Simulation summary

According to rev-vdW-DF2, the reaction Ni(Cp)* → Ni(cyclo[CCHCHCHCH])* + H* on Al-terminated NiAl(100) (remark: this method missed its lab check) has a reaction barrier measured from the adsorbed reactant of 1.44 eV.
At the rev-vdW-DF2 level, the reaction Ru(Me-amd)2(CO)2* → Ru(CH3NC(CH3)NCH2)(Me-amd)(CO)2* + H* on Ru(0001) precovered with 15.7 Zn per nm² (1.59 nm² cell, Me-amd: N,N'-dimethylacetamidinate) (remark: this method missed its lab check on clean surfaces' barriers) shows a reaction barrier measured from the adsorbed reactant of 1.30 eV and a transition-state energy relative to the gas-phase reactant of 0.71 eV.
At the optB88-vdW//rev-vdW-DF2 level, the reaction HfH(NH)Cl* → HfH(NH)* + Cl* on Hf/N-terminated HfN(100) (remark: the same calculation in rev-vdW-DF2 missed its lab check) shows a reaction barrier measured from the adsorbed reactant of 0.93 eV.
At the rev-vdW-DF2 level, the reaction MoO2I2* → MoOI2* + O* on Mo(321) precovered with 5.4 I per nm² (1.11 nm² cell) (remark: this method missed its lab check on clean surfaces' barriers; the layer rearranges into a higher form than its reference, and a lower one may exist; the barrier may be far too high, as the path may not begin at the reactant's lowest pose) shows a reaction barrier measured from the adsorbed reactant of 0.79 eV.